Simulation summary

PBE0-D3(BJ)/SMD//B3LYP-D4 with no outer waters gives the aqueous conversion of [Bi(NH3)(OH)(H2O)5]²⁺ (distorted pentagonal bipyramidal, singlet) to [Bi(NH3)(OH)(H2O)4]²⁺ (pentagonal pyramidal, singlet) (balanced by liquid water) (remark: not checked against measurements) a standard Gibbs energy change at 25 °C of -6.3 kJ/mol.
ωB97M-V//ωB97X-D3(BJ) predicts that the gas-phase ion-pair formation e⁻ + GaMe(OSiH3) → Ga(OSiH3)⁺ + CH3⁻ + e⁻ (remark: not checked against measurements) has a thermochemical threshold energy at 0 K of 10.39 eV.
r²SCAN predicts that β-Ga2O3 (C2/m) with Ce on 2.5% of the Ga sites (9.5×10²⁰ cm⁻³) (periodic array of neutral dopants, site beside 6 O, at the undoped r2SCAN lattice, no spin-orbit coupling) (remark: not checked against measurements; dopant states pin the Fermi level, so the carrier count is an estimate) has a magnetic moment per dopant of 0.81 μB, a magnetic moment on Ce of 0.74 μB and a magnetic moment on Ce's neighbors of -0.04 μB.
transition-state theory on r²SCAN+rVV10 gives HCOOH adsorbed on clean Mo(110) (1.12 nm² cell, gas at 10 Pa) a log10 of the equilibrium fractional coverage by the intact molecule, ignoring reactions (250 °C) of 0.0.
DD-RSH-CAM gives yttrium-site tungsten in Al5Y3O12 garnet a zero phonon line (electron capture at charge +2) of 4.22 eV, a relaxation energy (electron capture at charge +2) of 1.41 eV, a mean phonon energy (electron capture at charge +2) of 74 meV, a lower bound on the Huang Rhys factor (electron capture at charge +2) of 19.2, a classical barrier to nonradiative capture (electron capture at charge +2) of 1.39 eV and an emission peak if radiative (electron capture at charge +2) of 2.81 eV.
HSE06//r²SCAN+rVV10 gives Cl/β-Si3N4(10-10) (6.0 adatoms per nm² on the initially bare surface) (1.32 nm² cell) (remark: a rebuilt layer, which a real surface needn't reach) a shift of the vacuum level from the unmodified surface (against the potential deep in the slab) of 0.08 eV.
detailed balance with unit sticking on optB88-vdW//rev-vdW-DF2 predicts that Al(N(CH3)2)2(dmap) adsorbed on Al/Ni-terminated NiAl(110) (dmap: 1-dimethylamino-2-propoxide) (remark: the same calculation in rev-vdW-DF2 missed its lab check on binding energies) has a log10 of the desorption rate constant in s⁻¹ (200 °C) of -6.5, a log10 of the desorption rate constant in s⁻¹ (300 °C) of -1.7 and a log10 of the desorption rate constant in s⁻¹ (400 °C) of 1.6.
r²SCAN+rVV10 predicts that (Y, P) co-doped rutile TiO2 with 1 Y and 1 P on Ti sites in 8 formula units (lowest arrangement found, stress-free, space group P1) (remark: not checked against measurements) has a largest displacement of O from its ideal site of 0.62 Å.
transition-state theory on optB88-vdW//r²SCAN+rVV10 predicts that the reaction O-H* + PH2(tBu) → O-PH(tBu)* + H2 (PH2(tBu) = (tert-butyl)phosphine) on a-Al2O3 with an OH site density of 7.2 sites/nm² (1.11 nm² cell, gas at 10 Pa) (remark: r2SCAN+rVV10 missed its lab check on sticking probabilities; a lower path may exist; one patch of a glass that a learned potential made; the slab has a lower form; with estimated vibrations) has a Arrhenius activation energy of the reaction from the adsorbed state (250 °C) of 2.37 eV, a log10 of the rate constant of the reaction from the adsorbed state in s⁻¹ (250 °C) of -11.2, a log10 of the reverse rate constant in s⁻¹ (250 °C) of -7.7 and a log10 of the reaction probability per collision (250 °C) of -19.7.
r²SCAN+rVV10 gives the etch step (*O)3Si(CH3) + HF(g) → (*O)2SiF(CH3) + *OH (HF breaking the Si-O back bond) on low-cristobalite SiO2(101) carrying 4.9 single silanol (≡Si–OH) sites per nm² (1.63 nm² cell) (remark: charges from the smooth valence density) a total Bader charge of the atoms that came from the gas (at the transition state) of -0.12 e and a total Bader charge of the atoms that came from the gas (with the products adsorbed) of -0.13 e.
binary-encounter-Bethe (BEB) theory on Hartree-Fock orbitals with an ωB97M-V threshold predicts that gaseous EtCp (name: ethylcyclopentadienyl radical) (remark: not checked against measurements; its ionization threshold is unsure) has a total electron-impact ionization cross section at 50 eV of 15.0 Å², a total electron-impact ionization cross section at 70 eV of 15.9 Å², a total electron-impact ionization cross section at 100 eV of 15.5 Å², a total electron-impact ionization cross section at 200 eV of 12.3 Å², a total electron-impact ionization cross section at 500 eV of 7.17 Å² and a total electron-impact ionization cross section at 1000 eV of 4.34 Å².
r²SCAN predicts that an O atom (neighbours Ga at 1.86 Å (which has 3 O), Ga at 1.88 Å (4 O), Ga at 1.89 Å (4 O); 5.42 Å from the defect) at an O vacancy holding one H (charge 0; as H on metal; the missing O was bonded to 2 Ga and 1 Zn; nearest metals Ga at 1.9 Å, Ga at 2.0 Å, Zn at 2.1 Å, Ga at 2.6 Å and Zn at 3.1 Å) in amorphous Ga-Zn oxide (Ga:Zn = 2:1) (remark: not checked against measurements; a learned potential made the glass; this form is never the stable one in HSE06) has an isotropic ¹⁷O hyperfine coupling of -64.1 MHz, a principal ¹⁷O hyperfine value (smallest in size) of -55.1 MHz, a principal ¹⁷O hyperfine value (middle in size) of -55.4 MHz and a principal ¹⁷O hyperfine value (largest in size) of -81.7 MHz.
r²SCAN-D4/SMD//B3LYP-D4 predicts that the aqueous cleavage of the Al-N bond of Al(OH)2(H2O)-NHAl(OH)2(H2O) (a cluster model of AlN) by HF2⁻ (3 further explicit waters, etchant at 1 mol/L, a path on which the metal first binds the new group) (remark: this method missed its lab check; includes the metal's uptake of water; the metal may hold too few waters; forms with a further bridge, which can be much lower, were left out) has a Gibbs energy of the product complex relative to the separated reactants (25 °C) of -108.6 kJ/mol.
HSE06 on r²SCAN geometries gives an O atom (bonded to 1 In and 3 Zn; 3.39 Å from the defect) at an O vacancy holding one H (charge -1; as H on metal; the missing O was bonded to 1 In and 3 Zn; nearest metals Zn at 2.0 Å, Zn at 2.1 Å, Zn at 2.4 Å, In at 2.5 Å and Zn at 3.1 Å) in amorphous In-Zn oxide (In:Zn = 1:3) (remark: such values missed their lab check; a learned potential made the glass; it may ionize in a larger cell; metals trap two of the electrons, and in HSE06 such forms are almost never as stable as charge +1; includes a lasting rearrangement of the glass) a quadrupole coupling C_Q of ¹⁷O of 2.40 MHz.
HSE06 predicts that the indium vacancy in cubic InP (space group #216) (charge 0, spin 1/2, about Cs symmetry, nucleus: In with 4 P at 2.56 to 2.57 Å, 4.36 Å from the atom with the most spin, mean of 2 alike) (remark: a lower, rearranged state exists; the state is in doubt; the isotropic part lacks core polarization) has an isotropic ¹¹⁵In hyperfine coupling a of 203 MHz and an axial ¹¹⁵In hyperfine coupling b (A∥ = a + 2b) of 7.34 MHz.
r²SCAN gives C49 TiSi2 (space group Cmcm) (remark: not checked against measurements) a share of the Fermi surface area (open sheets) of 98 % and a share of the Fermi surface area (closed electron pockets) of 2 %.
r²SCAN predicts that a Ga atom (bonded to 4 O; 3.60 Å from the defect) at interstitial H (charge +1; as a hydroxyl; nearest metals In at 2.6 Å, In at 2.6 Å, In at 2.7 Å, Ga at 2.8 Å and Ga at 2.8 Å) in reduced-density amorphous InGaZnO4 (ρ = 5.53 g cm⁻³) (remark: not checked against measurements; a learned potential made the glass; includes a lasting rearrangement of the glass; without the cell's charged background, about 0.2 eV higher per unit of positive charge; with the core hole its sign may differ) has an initial-state Ga 1s binding-energy shift (relative to its element's mean in the defect-free film) of 0.29 eV and an initial-state Ga 1s binding-energy shift (relative to the same atom without the defect) of 0.20 eV.
rev-vdW-DF2 gives SiHN(C(CH3)(NCH3))(CH3)/Si-terminated CoSi2(111) a net Bader charge on the adsorbate of -0.09 e, a work function change on adsorption (one adsorbate per 1.12 nm²) of -1.61 eV and a highest harmonic wavenumber of the adsorbate of 3063 cm-1.
r²SCAN on HSE06 geometries gives a complex of the oxygen vacancy and titanium-site aluminum in anatase (TiO2) (charge +2, spin 1/2, about C1 symmetry, nucleus: O with 3 Ti at 1.92 to 2.00 Å, 2.73 Å from the atom with the most spin) (remark: the defect's images may have set the spin's place) a quadrupole coupling eQVzz/h of ¹⁷O of -0.94 MHz and a net spin on the atom (in its Voronoi cell) of 0.044 electrons.
BEEF-vdW on rescaled rev-vdW-DF2 geometries predicts that one O-for-Si substitution 4.4 Å deep in tetragonal MoSi2(112) with Si termination (O relaxes off the site) (remark: the same calculation in rev-vdW-DF2 missed its lab check on pure metals) has a substitution energy (O taken from gaseous H2O minus H2, Si returned to solid Si) of 3.66 eV.
r²SCAN+rVV10 predicts that the reaction MoCl5 → MoCl4* + Cl* on clean W(110) (1.13 nm² cell) (remark: this method missed its lab check on barriers; a lower, reacted state exists) has an activation barrier (from the adsorbed state) of 0.03 eV.
RPBE ΔSCF on r²SCAN+rVV10 geometries predicts that a Ru atom (in O3Ru; bonded to 3 O, and to 3 Si and 2 Ni of the surface) of reacted RuO4 (split into O3Ru (on Ni and Si) and O (on Si)) on clean NiSi(010) (Pnma setting, b the shortest axis) (coverage 0.89 per nm²) (remark: its lab check passed, but had no case like this; the thin slab distorts; the surface is metastable, as it has a lower form; its calibration, in a metal, may not carry over; other products may be lower; less sure for a transition metal in a compound) has a core-level Ru 3d5/2 binding energy (from the Fermi level, calibrated to one measured line) of 280.12 eV.
r²SCAN+rVV10 gives the etch step H2O2(g) → H2O (near the surface, with no covalent bond to it) + O (on its neighbour Si and the site's own Si), with the surface's Si-Si (the named bond) parted (the first reaction of H2O2 near the Si-Si back bond of (*Si)3SiH) on Si(111) terminated with one H per outermost Si atom (1.15 nm² cell) (remark: a structure isn't fully relaxed) a O-O distance at the transition state (a bond that the reaction breaks) of 1.71 Å and a lower bound on the transition state's imaginary frequency of 402 cm-1.
r²SCAN predicts that a-In-Ga-O (In:Ga = 3:1) containing an O_i defect (charge -2, as an oxide ion, with O bonded to In at 2.09 Å, In at 2.13 Å, In at 2.23 Å, In at 2.32 Å) (remark: a learned potential made the glass) has a highest harmonic wavenumber of the defect's atoms, with the host held of 550 cm-1 and a Bader charge of that O of -1.30 e.